Calculated properties

When CuAlCr4S8 (space group F-43m) (-1% uniaxial strain along [111]) is calculated with SevenNet-0 (machine-learned potential), the volume is 18 Å³ per atom.